Simulation summary

Within r2SCAN meta-GGA, TaNiAs2 (Pnma) is found to have an ε1 at 633 nm of 4.0 and an imaginary relative permittivity (2nk) at 633 nm of 18.
Bi2NiTeO8 (Cmmm, #65) was studied in r2SCAN+U, where its shortest Te–O distance equals 1.94 Å, its shortest Ni–O distance equals 1.99 Å and its shortest Bi–O distance equals 2.15 Å.
AcCoC2 (Amm2, #38) was studied in r2SCAN meta-GGA, where its D(EF) equals 0.30 per eV per atom.
Within HSE06 hybrid DFT, Ba3Tb2IrO9 (P-3m1, #164) (remark: 4f levels left out) is found to have a calculated direct band gap of 1.96 eV.
Within r2SCAN meta-GGA, Ba2Rh3IrGe4 (P-4m2) is found to have a Ba 5d projected DOS at the Fermi level (states/eV per Ba atom) of 0.16, a Rh 4d projected DOS at the Fermi level (states/eV per Rh atom) of 0.20, an Ir 5d projected DOS at the Fermi level (states/eV per Ir atom) of 0.19, a Ge 4s projected DOS at the Fermi level (states/eV per Ge atom) of 0.034 and a Ge 4p projected DOS at the Fermi level (states/eV per Ge atom) of 0.19.
Cs2USe3 (C2/m, #12) was studied in r2SCAN+rVV10, where its DOS-weighted average of E − E_VBM over occupied Se 4p states equals -1.92 eV.
Within r2SCAN meta-GGA, Pd2PtIn (P4/mmm, #123) is found to have an elastic shear modulus of 51.7 GPa, an E-modulus of 142 GPa, a ν of 0.37, a mass density of 13.5 g/cc, a bulk modulus of 180 GPa and an A^U of 1.1.
Within r2SCAN meta-GGA, RhGe4 (P3121, #152) is found to have a Bader volume averaged over Rh sites of 17.6 Å³ and a Bader volume averaged over Ge sites of 17.4 Å³.
Lu3Cu3Ga8 (Immm, #71) was studied in r2SCAN meta-GGA, where its unscreened free-electron (Drude) plasma energy equals 3.21 eV, its minimum unscreened plasma energy over polarizations equals 3.09 eV, its lowest-energy plasmon equals 14.84 eV, its total solar absorptance of an opaque surface equals 39 %, its T_lum (film thickness 10 nm) equals 15 % and its width of the photon-energy range with hyperbolic dispersion equals 0.00 eV.
Ca5ZnIn4 (P4/mmm, #123) was studied in r2SCAN meta-GGA, where its unscreened free-electron (Drude) plasma energy equals 5.83 eV, its minimum unscreened plasma energy over polarizations equals 5.31 eV, its lowest-energy plasmon equals 11.43 eV, its −ε1/ε2 at 633 nm equals 0.67, its total solar absorptance of an opaque surface equals 32 % and its T_lum (film thickness 10 nm) equals 36 %.
MnAsO2 (P-1, #2) was studied in HSE06 hybrid DFT, where its calculated Eg equals 0.00 eV.
SrInAsO (P63mc, #186) was studied in r2SCAN meta-GGA, where its principal component of the electric field gradient at the strontium site equals 9.24 ×10²¹ V/m², its strontium electric field gradient (EFG) asymmetry parameter equals 0.00, its Sr quadrupolar coupling constant CQ (absolute value) equals 68.1 MHz, its highest ν_NQR(Sr) equals 11.4 MHz, its principal component of the electric field gradient at the indium site equals -2.63 ×10²¹ V/m² and its indium electric field gradient (EFG) asymmetry parameter equals 0.00.
Rb2KAgO2 (Pnnm, #58) was studied in r2SCAN+rVV10, where its energy separation between the two highest valence bands equals 0.00 eV.
Within r2SCAN meta-GGA, TlAcO3 (P21/m, #11) is found to have an energy above hull (E_hull) of 31 meV atom⁻¹, a cohesive energy per atom of 5.02 eV atom⁻¹, a mass density of 8.15 g/cc and an E_form (SOC) of -2.176 eV atom⁻¹.
Within r2SCAN meta-GGA, La2Ir3ZnGe4 (P-4m2) is found to have a L* of 74, an a* coordinate in CIELAB color space of 1, a b* (CIELAB color) of 8 and a colour coordinate C* (CIELAB) of 8.
Within r2SCAN+rVV10, CsIrP (P4/nmm, #129) is found to have a dip position in the reflection spectrum of 580 nm and a R at the reflectance dip of 24 %.